Calculated properties

## Ru segregated at the Σ7 (321)[-111] symmetric tilt grain boundary in fcc Cu, Γ = 1/0.96 atoms/nm²
DFT (PBEsol) results
remark: the same calculation in r2SCAN missed its lab check
segregation energy from a substitutional site in bulk Cu (negative if bound) (most stable site): -0.14 eV

## wurtzite GaN (space group P63mc), interstitial Pt, charge +1, spin 1/2, about C1 symmetry, nucleus: Ga with 4 N at 1.92 to 1.98 Å and 1 Pt at 2.65 Å, 2.65 Å from the atom with the most spin
PBEsol on HSE06 geometries results
remark: the isotropic part lacks core polarization
isotropic ⁶⁹Ga hyperfine coupling a: -19.0 MHz
axial ⁶⁹Ga hyperfine coupling b (A∥ = a + 2b): 0.55 MHz

## amorphous HfO2 between Ti3AlC(001) electrodes, added O atom (bonded to 1 Al at 1.85 Å, 1 Hf at 2.02 Å and 2 Ti at 2.22 to 2.36 Å; 1.2 Å outside the electrode's outer plane) at interstitial O (1.2 Å outside the electrode's outer plane) in a stack
PBEsol ΔSCF on r2SCAN geometries results
remark: atoms' shifts narrowly missed their lab check; one small model of the interface; includes a wider rearrangement of the stack; the stack's own moments are left out; the shift's zero is unsure by a few tenths of an eV
core-level O 1s binding-energy shift (relative to the mean line 3 to 5.5 Å from the metal in the amorphous HfO2 without the defect): -0.36 eV
initial-state part of the O 1s shift (relative to the mean line 3 to 5.5 Å from the metal in the amorphous HfO2 without the defect): 0.09 eV
final-state (screening) part of the O 1s shift (relative to the mean line 3 to 5.5 Å from the metal in the amorphous HfO2 without the defect): -0.45 eV

## Si3H8 adsorbed on Si-terminated Mo3Si(110) precovered with 3.7 PF3 per nm², 1.35 nm² cell
r2SCAN+rVV10//rev-vdW-DF2 results
remark: the same calculation in rev-vdW-DF2 missed its lab check on clean surfaces; the layer rearranges into a higher form than its reference, and a lower one may exist
adsorption energy (negative if bound): -1.57 eV

## InAl7N8 (space group Cm), vanadium (V, which isn't a vacancy) on Al's site, an ordered alloy, on the 4b site with 4 N neighbours at a mean 1.90 Å
r2SCAN with HSE06 band edges results
remark: this method missed its lab check
highest stable charge: 2 e
lowest stable charge: -1 e

## reaction Al(C2H5)(acac)* → Al(C2H5)* + acac* on Al/Cu-terminated η2-CuAl(001) (axes b < c < a), acac: acetylacetonate
harmonic transition-state theory on r2SCAN+rVV10//rev-vdW-DF2 results
remark: the same calculation in rev-vdW-DF2 missed its lab check on barriers
log10 of the forward rate constant in s⁻¹ (200 °C): -5.7
log10 of the forward rate constant in s⁻¹ (300 °C): -2.0
log10 of the forward rate constant in s⁻¹ (400 °C): 0.6
log10 of the backward rate constant in s⁻¹ (300 °C, per site at unit coverages): 8.0

## Sb-doped Zn2SnO4 (P4122) with 3.12% of the Zn sites substituted (7.7×10²⁰ cm⁻³), periodic neutral impurity centers of point group 2, first coordination shell of 4 O, pristine r2SCAN lattice vectors, non-SOC calculation
LAK on r2SCAN geometries results
remark: not checked against measurements
shift of the valence band edge on doping (aligned at the host's cores): -0.029 eV
spectral weight kept by the valence band edge: 97 %
share of the valence band edge on Sb: 0.0 %
shift of the conduction band edge on doping (aligned at the host's cores): 0.289 eV
spectral weight kept by the conduction band edge: 76 %
share of the conduction band edge on Sb: 6.6 %

## the reaction HCOOH* → CHOH* + O* on Mo(110) precovered with 1.7 C6H6 per nm², 1.75 nm² cell
optB88-vdW//rev-vdW-DF2 results
remark: the same calculation in rev-vdW-DF2 missed its lab check on clean surfaces' barriers; the barrier may be too high, as the path starts above the reactants' lowest state; any barrier to entering the layer is left out
energy of the transition state relative to the gas-phase reactant: -1.26 eV

## beta-N4Si3, Rh interstitial, charge +1, spin 1, about S6 symmetry, nucleus: Si with 4 N at 1.72 to 1.76 Å, 3.47 Å from the atom with the most spin, mean of 6 alike
HSE06 hybrid DFT results
net spin on the atom (in its Voronoi cell): 0.002 electrons
net d spin on the atom (in its PAW sphere): 0.001 electrons

## the gas-phase protolysis MoO2Cl2 + CH3CH2OH → MoO2(CH3CH2O)Cl + HCl
transition-state theory with Eckart tunneling on ωB97M-V//ωB97X-D3(BJ) results
remark: this method missed its lab check on rates
log10 of the reaction probability per collision (100 °C, high-pressure limit): -8.8
log10 of the reaction probability per collision (200 °C, high-pressure limit): -8.2
log10 of the reaction probability per collision (300 °C, high-pressure limit): -7.8
log10 of the reaction probability per collision (400 °C, high-pressure limit): -7.4

## As on a Si site at the Si-terminated NiSi2(111)/N-terminated TiN(111) coincidence interface, solute coverage 1 atom per 0.88 nm², 7:12 coincidence cell, 10.9° rotation, TiN strained -2.8% and -2.8%
r2SCAN meta-GGA results
remark: not checked against measurements; an idealized interface, with no sites tried inside the TiN
segregation energy from a substitutional site in bulk NiSi2 (negative if bound) (most stable site): -0.55 eV

## Zn-substituted 3C-SiC (F-43m) at a doping level of 3.0×10²¹ atoms/cm³ (6.25% of C lattice positions), neutral dopants arranged periodically, fixed undoped r2SCAN cell, without spin-orbit interaction
r2SCAN meta-GGA results
remark: not checked against measurements
shift of the conduction band edge on doping (aligned at the host's cores): 0.172 eV
spectral weight kept by the conduction band edge: 91 %
share of the conduction band edge on Zn: 6.6 %
spin splitting of the conduction band edge (minority minus majority): 0.074 eV

## t-phase (P42/nmc) Hf0.5Zr0.5O2 with Al and Gd dopants on 3.12% and 3.12% of the cation sites and compensating vacancies on 1.56% of the O sublattice, zero stress, one Hf15Zr15AlGdO63 special quasirandom structure (SQS)
HSE06 hybrid DFT results
remark: the same calculation in r2SCAN+rVV10 missed its lab check; the tetragonal cell is distorted, and is tetragonal only on average; functionals disagree widely
mean static permittivity (at fixed strain): 51.1
lowest principal static permittivity (at fixed strain): 19.4
middle principal static permittivity (at fixed strain): 40.3
highest principal static permittivity (at fixed strain): 93.5

## conversion of adsorbed CH3OH to adsorbed CH3O plus adsorbed hydrogen on Ir(211) covered beforehand by 1.6 hfac per nm², 1.82 nm² cell, hfac: hexafluoroacetylacetonate
harmonic transition-state theory on r2SCAN+rVV10//rev-vdW-DF2 results
remark: the same calculation in rev-vdW-DF2 missed its lab check on clean surfaces' barriers
log10 of the forward rate constant in s⁻¹ (200 °C): 4.6
log10 of the forward rate constant in s⁻¹ (300 °C): 6.0
log10 of the forward rate constant in s⁻¹ (400 °C): 7.1
log10 of the backward rate constant in s⁻¹ (300 °C, per site at unit coverages): 1.6

## Ir at the coincidence-site interface joining Mo(001) to TiN(001), solute coverage 1 atom per 0.79 nm², 8:9 coincidence cell, 45° rotation, TiN strained -0.7% and -0.7%
r2SCAN meta-GGA results
remark: not checked against measurements; an idealized interface, with no sites tried inside the TiN
segregation energy from a substitutional site in bulk Mo (negative if bound) (most stable site): -2.59 eV

## HfO2 (space group No. 29), Y atom occupying a Hf lattice site paired with an Y atom occupying a Hf lattice site, defect charge -1, electron spin 1/2, point symmetry ~C1
HSE06 hybrid DFT results
remark: this charge is never the stable one; the electron may be partly the host's own
net spin on all the Hf atoms: -0.04 electrons
net spin on all the O atoms: 1.04 electrons
net spin on all the Y atoms: 0.00 electrons

## octafluorocyclobutane adsorbed on fluorinated rutile SnO2(110), with 4.7 terminal F and 4.7 bridging F per nm², 0.78 intact molecules per nm²
RPBE-D3//r2SCAN+rVV10 results
remark: not checked against measurements; depends on the slab's thickness
adsorption energy (negative if bound): -0.16 eV

## B4 OZn, Cd atom occupying a Zn lattice site, global-minimum configuration found for each charge state
DD-r2SCAN results
remark: not checked against measurements
relaxation volume (charge 0): 7.3 Å³
slope of the formation energy with tensile biaxial strain in the (001) plane (charge 0): -78 meV/%
slope of the formation energy with tensile strain under uniaxial stress along [100] (charge 0): -21 meV/%

## ALD surface step HCOOH* + O* → HCOO* + OH* on Ru(10-15) with 8.9 nm⁻² of preadsorbed O, lateral cell area: 1.35 nm²
rev-vdW-DF2 results
remark: the layer rearranges into a higher form than its reference, and a lower one may exist; the search may have missed a lower arrangement of the layer
O-H distance in the transition state (breaking bond): 1.33 Å
H-O distance in the transition state (forming bond): 1.13 Å
magnitude of the transition state's imaginary frequency (rigid slab): 341 cm-1
net Bader charge on the adsorbate in the transition state: -0.88 e

## ZrSi2 (space group Cmcm), W migration by the interstitial mechanism, axes c < a < b
RPBE on r2SCAN geometries results
remark: not checked against measurements
migration barrier (within the (010) plane): 3.12 eV
upper bound on the migration barrier (in all three dimensions): 5.51 eV
solution energy at the highest saddle (against bulk W): 5.06 eV

## P63mc phase of ZnO incorporating 1.2×10²¹ Bi atoms per cm³ in place of 2.78% of its Zn atoms, neutral dopants arranged periodically, fixed undoped r2SCAN cell, without spin-orbit interaction
LAK on r2SCAN geometries results
remark: not checked against measurements
dopant scattering potential for electrons (rms matrix element times cell volume, between states 0.60 Å⁻¹ apart and 1.05 eV from the band edge): 150 eV Å³

## P63mc phase of GaN incorporating 2.7×10²¹ Ti atoms per cm³ in place of 6.25% of its Ga atoms, neutral dopant superlattice, lattice fixed at the undoped r2SCAN value, Cs site, without SOC
TASK on r2SCAN geometries results
remark: the same calculation in HSE06 missed its lab check; another form is close in energy, and other methods may prefer it; the band is ill-defined, so it's taken as rigid; dopant states pin the Fermi level, so the carrier count is an estimate
Fermi level above the valence band edge: 3.659 eV
rise of the absorption edge: 0.721 eV

## HfO4Zr (space group No. 7), C atom occupying an O lattice site paired with a Ti atom occupying a Hf lattice site, polar orthorhombic phase, Hf and Zr in alternate (001) planes, charge -1, spin 1/2, on the O site with 2 Hf and 1 Zr at a mean 2.11 Å, about C1 symmetry, nucleus: Zr with 6 O at 2.03 to 2.32 Å and 1 C at 2.27 Å, 2.27 Å from the atom with the most spin
r2SCAN on HSE06 geometries results
remark: hardly checked against measurements for such a metal; this charge is never the stable one; the isotropic part lacks core polarization; in a test radical the isotropic part was over 25% off the all-electron value
axial ⁹¹Zr hyperfine coupling b (A∥ = a + 2b): -1.85 MHz

## homogeneous gas reaction in which TiH3Br and BH3 swap ligands to yield TiH4 and BH2Br
PBE0-D3(BJ)//ωB97X-D3(BJ) results
remark: not checked against measurements
reaction enthalpy at 298 K: 120.8 kJ/mol